{"compound": "argon–thallium neutral-atom pair in isolation", "system": "lowest electronic state found, relative to the separate atoms", "method": "scalar-relativistic ωB97M-V", "remark": "not checked against measurements; lacks spin-orbit coupling, which matters here", "pair interaction energy at an interatomic distance of 2.8 Å [eV]": 0.242, "pair interaction energy at an interatomic distance of 3 Å [eV]": 0.086, "pair interaction energy at an interatomic distance of 3.25 Å [eV]": 0.004}
{"compound": "the gas-phase ion-pair formation e⁻ + AlHFCl → AlFCl⁺ + H⁻ + e⁻", "method": "r2SCAN-D4//ωB97X-D3(BJ)", "remark": "not checked against measurements", "Eth (thermochemical, 0 K) [eV]": 11.08}
{"compound": "an adlayer of atomic N on Si-terminated NbSi2(10-12)", "system": "1.53 nm² cell", "method": "rev-vdW-DF2", "remark": "the surface itself rearranges; lies above a mixture of thinner and denser layers in rev-vdW-DF2", "surface work function at 7.8 adsorbates/nm² [eV]": 4.89, "mean atoms-in-molecules (Bader) net charge per adsorbate at 7.8 per square nanometre [e]": -1.90, "surface work function at 9.8 adsorbates/nm² [eV]": 4.85, "mean atoms-in-molecules (Bader) net charge per adsorbate at 9.8 per square nanometre [e]": -1.90}
{"compound": "solid Ru(C5H6ClO2)3 (C5H6ClO2 has SMILES CC(=O)C(Cl)=C(C)[O-])", "system": "molecular crystal, space group C2/c, 2 formula units per primitive cell, hypothetical packing copied from the Fe analogue", "method": "rev-vdW-DF2", "remark": "this method missed its lab check on differences between like compounds; this functional's sublimation energies depend on the pseudopotentials", "sublimation energy at 0 K without ZPE [kJ/mol]": 150.5, "ΔH_subl at 298 K (est., static energy less 2RT) [kJ/mol]": 145.5, "cohesive energy of the crystal relative to unrelaxed molecules [kJ/mol]": 157.6, "energy change upon gas-phase geometry optimization of a molecule extracted from the crystal [kJ/mol]": -7.1}
{"compound": "tetragonal-phase Hf0.5Zr0.5O2 with space group P42/nmc", "system": "clamped to the polar phase's (101) plane at 0% biaxial strain, in its own lowest orientation, one quasi-random Hf16Zr16O64 cell", "method": "r2SCAN+rVV10", "remark": "not checked against measurements", "shortest axis of the pseudocubic unit cell [Å]": 5.040, "intermediate pseudocubic lattice parameter [Å]": 5.072, "pseudocubic long-axis length [Å]": 5.199}
{"compound": "dissociation of adsorbed CHNH into HCN* and H* on Al-terminated θ-CuAl2(001)", "method": "harmonic transition-state theory on r2SCAN+rVV10//rev-vdW-DF2", "remark": "the same calculation in rev-vdW-DF2 missed its lab check on barriers; the surface itself rearranges", "lg(k_rev/s⁻¹) at 300 °C, site-normalised, unit coverages": 4.2}
{"compound": "gas-phase dissociative ionization e⁻ + Ge(OH)(OiPr) → Ge(OiPr)⁺ + OH + 2 e⁻", "method": "ωB97M-V//ωB97X-D3(BJ)", "remark": "not checked against measurements", "Eth (thermochemical, 0 K) [eV]": 10.73}
{"compound": "Si0.5Ge0.5(100)-2×1 with one Cl saturating the dangling bond of each dimer atom", "system": "etch step (*Ge)SiCl3 + *Ge-Cl → *Ge-*Ge + SiCl4(g), where the two that stay were already bonded before the step (SiCl4 leaving, with a neighbour's Cl; once the site has reacted with 2 HCl), at the Si that starts bonded to Cl at 2.03, Cl at 2.03, Cl at 2.04 and Ge at 2.43 Å, whose 2.43 Å bond breaks, 1.22 nm² cell", "method": "HSE06-D3(BJ)//r2SCAN+rVV10 with a ωB97M-V cluster correction", "remark": "r2SCAN+rVV10 missed its lab check on desorption; a better way to the gas may need less; includes the strain of a crowded layer; may include the relief of strain in an etched pit; one random arrangement of the alloy", "desorption energy of the gas-phase product [eV]": 0.61}
{"compound": "the product complex of the gas-phase ligand exchange AlF3 + SiH2Cl2 → AlClF2 + SiH2ClF", "system": "singlet", "method": "PW6B95-D3(BJ)//ωB97X-D3(BJ)", "remark": "not checked against measurements", "298 K enthalpy referenced to the isolated reactants [kJ/mol]": -90.1}
{"compound": "short-circuited W(110)/Hf0.5Zr0.5O2(001)/W(110) capacitor with a polar Pca2_1 film", "system": "8 cation planes thick, ordered alloy, bcc W strained to fit the film, abrupt single-domain model, polarization counted from cubic fluorite, with 1/2 O added for each outermost cation at its top interface, polarized away from the top interface, planes counted from the interface that the polarization points away from", "method": "r2SCAN+rVV10", "remark": "not checked against measurements", "out-of-plane polar displacement of cations relative to anions in cation layer 1 [Å]": 0.30, "out-of-plane polar displacement of cations relative to anions in cation layer 2 [Å]": 0.30, "out-of-plane polar displacement of cations relative to anions in cation layer 3 [Å]": 0.31, "out-of-plane polar displacement of cations relative to anions in cation layer 4 [Å]": 0.31, "out-of-plane polar displacement of cations relative to anions in cation layer 5 [Å]": 0.31, "out-of-plane polar displacement of cations relative to anions in cation layer 6 [Å]": 0.31}
{"compound": "H-atom loss on electron ionization of gaseous SiH(SiH3)2 (products: Si(SiH3)2⁺ + H + 2 e⁻)", "method": "CCSD(T)//ωB97X-D3(BJ)", "remark": "not checked against measurements", "Eth (thermochemical, 0 K) [eV]": 10.96}
{"compound": "HfZrO4", "space_group": "Pc", "system": "vacancy of Zr next to interstitial H, polar orthorhombic phase, Hf and Zr in alternate (001) planes, charge -1, C1 symmetry", "method": "PBEsol at r2SCAN's lattice", "length of the defect's H-O bond [Å]": 0.995, "H···O distance from the defect H atom to the nearest acceptor it points toward [Å]": 1.978, "oxygen–oxygen bond distance in the defect centre [Å]": 1.470}
{"compound": "amorphous In-Ga oxide (In:Ga = 1:2)", "system": "O atom (bonded to 1 In and 3 Ga; to 1 In and 2 Ga without the defect; 3.02 Å from the defect) at interstitial H (charge -1; as a hydroxyl; nearest metals Ga at 2.3 Å, Ga at 2.5 Å, In at 2.7 Å, Ga at 2.9 Å and In at 3.1 Å)", "method": "DFT-r2SCAN", "remark": "not checked against measurements; a learned potential made the glass; metals trap two of the electrons, and in HSE06 such forms are almost never as stable as charge +1; without the cell's charged background, about 0.2 eV higher per unit of positive charge; with the core hole its sign may differ", "O 1s BE shift (initial state only) vs. mean O BE of the defect-free film [eV]": 0.00, "defect-induced initial-state shift in the O 1s binding energy of the same atom [eV]": -0.11}
{"compound": "amorphous phase of In-Ga-Zn-O with 5:1:6 cation stoichiometry", "system": "O vacancy (charge +1; the missing O was bonded to 2 In and 2 Zn; nearest metals Zn at 2.0 Å, In at 2.0 Å, In at 2.1 Å, Zn at 2.2 Å and Zn at 3.1 Å)", "method": "HSE06 on r2SCAN geometries", "remark": "not checked against measurements; a learned potential made the glass; it may ionize in a larger cell; this form is never the stable one in HSE06", "square root of the second central moment of the full EPR spectrum due to In, Ga and H hyperfine interactions [mT]": 158.8, "rms width of the whole ESR spectrum from In, Ga and H hyperfine coupling with the dominant nucleus omitted [mT]": 33.7, "spin-density participation ratio normalised to a cell of about 160 atoms": 0.067}
{"compound": "amorphous HfAl2O5", "system": "reaction Hf-O + H2O → Hf-OH + H-O of one molecule with one Hf-O bond, at one 2.08 Å bond picked as typical, with the attacked Hf bonded to 7 O, and the leaving O to 1 Al and 3 Hf at angles of 100°, 100° and 115° to the bond", "method": "rev-vdW-DF2 on r2SCAN+rVV10 geometries", "remark": "the same calculation in r2SCAN+rVV10 missed its lab check on reaction energies; a learned potential made the glass; other bonds change too; the search is unsure in glasses with a metal; the molecule falls apart with no barrier; the attacked bond doesn't fully break", "E(product) − E(empty glass) − E(free molecule) [eV]": 0.07}
{"compound": "hydroxylated α-Al2O3(0001), with 15.3 bridging OH per nm²", "system": "band of the bend of OH bonded to two Al and Mo (2 modes per cell) at the reacting site after the step O-H* + O-MoF5* → (O)2MoF4* + HF (earlier: MoF6 binds at O-H and loses F as HF), 1.4 nm² cell", "method": "r2SCAN+rVV10", "remark": "not checked against measurements; the product may have lower forms; less sure, as it couples to atoms that were held", "surface-normal component of the infrared intensity per cell [km/mol]": 11}
{"compound": "amorphous phase of In-Ga-Zn-O with 1:3:2 cation stoichiometry", "system": "O atom (bonded to 2 Ga and 1 Zn; 2.86 Å from the defect) at interstitial H (charge +1; as a hydroxyl; nearest metals Ga at 2.5 Å, In at 2.6 Å, Zn at 2.7 Å, Ga at 2.9 Å and Ga at 3.3 Å)", "method": "LAK on r2SCAN geometries", "remark": "such values missed their lab check; a learned potential made the glass", "¹⁷O quadrupole coupling constant (C_Q) [MHz]": 5.53}
{"compound": "GaN", "system": "interstitial Mg atom (Mg_i), charge +2", "method": "DFT-HSE06", "on-site spring constant k_min of magnesium in the most compliant direction [eV/Å²]": 12.6, "Mg self-force constant in the principal direction of intermediate stiffness [eV/Å²]": 18.5, "on-site IFC of Mg (stiffest axis) [eV/Å²]": 18.5}
{"compound": "single titanium solute atom on a substitutional site 2.2 Å below the (110) surface of tungsten", "method": "rev-vdW-DF2", "remark": "this method missed its lab check on pure metals", "substitutional formation energy E_form (Ti supplied by solid titanium, W removed to solid tungsten) [eV]": -0.87, "segregation energy relative to the equivalent site 4.4 Å below the surface (negative if this site is favored) [eV]": 0.00}
{"compound": "monoclinic ZrO2", "space_group": "P21/c", "system": "Ru dopant on a Zr site (Ru_Zr), net spin 3 μB at charge +1 and 2 μB at charge 0", "method": "DFT-HSE06", "remark": "such barriers missed their lab check, and real ones can be far lower", "ΔEb for e⁻ capture (Marcus), initial charge state +1 [eV]": 1.95}
{"compound": "clean Ru(0001) surface", "system": "reaction AlMe2(OiPr) → AlMe(OiPr)* + Me* (AlMe2(OiPr) = isopropoxodimethylaluminium) at a full inhibitor layer of butanethiol (bound by BuSH → C4H9S* + ½ H2; 5.7 per nm²), less one molecule per cell,, 1.57 nm² cell", "method": "optB88-vdW//r2SCAN+rVV10", "remark": "not checked against measurements", "reaction energy before product desorption, relative to the separated reactants [eV]": -1.19}
{"compound": "bare Mo(110)", "system": "reaction Ru(EtCp)2 → C14H17Ru* + H* (by C-H scission; Ru(EtCp)2 = bis(ethylcyclopentadienyl)ruthenium) at a full inhibitor layer of aniline (bound by aniline → C6H6N* + ½ H2; 2.6 per nm²), less one molecule per cell,, 1.54 nm² cell", "method": "r2SCAN+rVV10", "remark": "not checked against measurements", "TS energy relative to separated reactants [eV]": -0.90, "ΔE‡ (from the adsorbed state) [eV]": 0.12, "change in transition-state energy on inhibition, inhibited minus uninhibited, most favourable site on each surface [eV]": 2.19, "reaction energy before product desorption, relative to the separated reactants [eV]": -2.02}
{"compound": "Si", "system": "Ag at a substitutional site (Ag_Si), charge -1, spin 1, about C3v symmetry, nucleus: Si with 3 Si at 2.32 to 2.35 Å and 1 Ag at 2.46 Å, 2.46 Å from the atom with the most spin, mean of 3 alike", "method": "DD-PBE0 on HSE06 geometries", "remark": "the ground state is unsure", "N↑ − N↓ in the atom's Voronoi cell [electrons]": 0.269}
{"compound": "one aluminum atom on an unsupported 1T-phase PtSe2 monolayer with one selenium vacancy on the upper side", "system": "where it lands from above, in a periodic sheet of 47 atoms", "method": "r2SCAN+rVV10", "highest occupied eigenvalue aligned to the electrostatic vacuum potential on the atom's side [eV]": -5.23, "lowest unoccupied molecular orbital (LUMO) energy with respect to the vacuum on the atom's side of the sheet [eV]": -5.17}
{"compound": "β-Ga2O3", "space_group": "C2/m", "system": "N dopant on an O site (N_O), on the O site with 3 Ga neighbours at a mean 1.87 Å, net spin 1 μB at charge +2 and 0 μB at charge +1, in a metastable form at charge +2", "method": "DFT-HSE06", "remark": "one charge would lose its carrier to a band; the host also self-traps holes; such energies were too low in their lab check", "vertical optical ionization energy, hole to the valence band, initial charge state +2 [eV]": 1.29}
{"compound": "extra Mg atom in organosilicate glass (SiCOH) with one methyl group to three Si", "system": "charge +2, mean over cells", "method": "DFT-r2SCAN", "remark": "not checked against measurements; the glass is a bond-switching model", "Em (10 Å, from lowest-energy site) [eV]": 1.76}
{"compound": "amorphous indium-zinc oxide (1:3 In:Zn)", "system": "hydroxyl's O at interstitial H (charge +1)", "method": "DFT-r2SCAN", "remark": "such values missed their lab check; a learned potential made the glass; some sites include a lasting rearrangement of the glass", "¹⁷O C_Q magnitude (mean of 15 sites) [MHz]": 4.68, "minimum magnitude of the ¹⁷O quadrupolar coupling constant C_Q over 15 sites [MHz]": 3.11, "largest absolute ¹⁷O NQCC (C_Q) of 15 oxygen sites [MHz]": 6.16, "variability (1 SD) in the magnitude of the ¹⁷O QCC (C_Q) across 15 sites [MHz]": 0.98, "unsigned ¹⁷O QCC (C_Q), avg. of the 3 O(1 In, 2 Zn) sites [MHz]": 5.31, "size of the quadrupole coupling C_Q of ¹⁷O (mean over the 9 sites where it's bonded to 3 Zn) [MHz]": 4.65}
{"compound": "bare Pt(111)", "system": "one impact of a neutral 4 eV Xe atom, incident at 45° from the normal, on a line that passes 1.09 Å from Pt at the top and 1.00 Å from Pt at the top, slab at 0 K, at the moment of the greatest force on the projectile", "method": "RPBE on r2SCAN geometries", "remark": "not checked against measurements; one trajectory, not a mean", "potential energy relative to the slab at rest and the projectile at infinity [eV]": 2.57}
{"compound": "antipolar Pbca phase of HfO2 with 25% of the cations replaced by Zr, layer by layer, in adjacent cation planes normal to the b axis of the ferroelectric phase", "system": "stress-free, Hf24Zr8O64 cell", "method": "DFT-r2SCAN", "remark": "not checked against measurements", "E − E_Pca2_1 [meV per formula unit]": -14.5}
{"compound": "gas-phase dissociation In(hfac)⁻ → In⁻ + hfac", "system": "hfac: hexafluoroacetylacetonato", "method": "ωB97M-V//ωB97X-D3(BJ)", "remark": "not checked against measurements; an atom's spin-orbit lowering may be too small", "ΔE_diss(0 K) [eV]": 5.56}
{"compound": "FeSi-type AuBe", "system": "r2SCAN structure", "method": "DFT-PBEsol", "ballistic-limit conductance per cross-sectional area, current crossing the (001) plane [×10¹⁵ S/m²]": 0.537, "ballistic-limit conductance per cross-sectional area, current crossing the (110) plane [×10¹⁵ S/m²]": 0.537, "ballistic-limit conductance per cross-sectional area, current crossing the (111) plane [×10¹⁵ S/m²]": 0.548}
{"compound": "one Ta atom on a perfect GaS monolayer without a substrate", "method": "RPBE on r2SCAN+rVV10 geometries", "remark": "not checked against measurements; a lower state that displaces an atom of the sheet isn't counted", "energy barrier for passing through the monolayer from its lowest-energy site [eV]": 1.56}